DFT results

| formula | system | method | remark | result |
|---|---|---|---|---|
| orthorhombic Pca2_1 HfO2 with Gd and Ge on 12.5% and 6.25% of the cation sites and compensating V_O on 3.12% of the O sites | fully relaxed Hf26Gd4Ge2O62 supercell, one special quasi-random structure | r2SCAN+rVV10 | - | average Born effective charge of Gd 4.04 e; average Born effective charge of Hf 5.15 e; average Born effective charge of Ge 3.89 e; average Born effective charge of O -2.55 e |
| monoclinic (P21/c) HfO2 with Gd on 12.5% of the cation sites, Si on 6.25% of the cation sites and compensating vacancies on 3.12% of the O sites | stress-free, one quasi-random Hf26Gd4Si2O62 cell | r2SCAN+rVV10 | - | average Born effective charge of Gd 3.94 e; average Born effective charge of Hf 5.05 e; average Born effective charge of Si 3.75 e; average Born effective charge of O -2.49 e |
| monoclinic (P21/c) ZrO2 with Gd on 6.25% of the cation sites and Ta on 6.25% of the cation sites | stress-free, one quasi-random Zr28Gd2Ta2O64 cell | r2SCAN+rVV10 | - | average Born effective charge of Gd 4.03 e; average Born effective charge of Zr 5.31 e; average Born effective charge of Ta 6.33 e; average Born effective charge of O -2.65 e |
| vacancy-compensated Gd-doped Hf0.5Zr0.5O2 (monoclinic, P21/c) with 6.25% Gd on cation sites and 1.56% vacancies on O sites | epitaxial constraint: polar phase (001), biaxial strain +3%, orientation of lowest energy for this phase, 1 SQS, Hf15Zr15Gd2O63 | r2SCAN+rVV10 | - | average Born effective charge of Gd 3.95 e; average Born effective charge of Hf 5.13 e; average Born effective charge of Zr 5.21 e; average Born effective charge of O -2.59 e |
| polar Pca2₁ phase of ZrO2 with 12.5 cat.% Gd and 12.5 cat.% Ta | fully relaxed Zr24Gd4Ta4O64 supercell, one special quasi-random structure | r2SCAN+rVV10 | - | average Born effective charge of Gd 4.07 e; average Born effective charge of Zr 5.39 e; average Born effective charge of Ta 6.31 e; average Born effective charge of O -2.67 e |
| Gd-doped tetragonal (P42/nmc) ZrO2 with Gd on 6.25% of cation sites and compensating vacancies on 1.56% of O sites | epitaxial constraint: polar phase (111), biaxial strain +2%, orientation of lowest energy for this phase, 1 SQS, Zr30Gd2O63 | r2SCAN+rVV10 | the tetragonal cell is distorted, and is tetragonal only on average | average Born effective charge of Gd 4.05 e; average Born effective charge of Zr 5.36 e; average Born effective charge of O -2.68 e |